Calculated properties

According to HISS, Hf-site Al near the a-HfO$_{2}$/a-Al$_{2}$O$_{3}$ interface (2.2 Å into the amorphous HfO2 from interface 2, at a site bonded to 6 O) (remark: one site in one model; a metastable level in HSE06; not converged with the cell's size; the same calculation in HSE06 missed its lab check) has a thermodynamic charge-state transition energy (0/-1) measured from the valence band top of amorphous HfO$_{2}$ of 1.88 eV.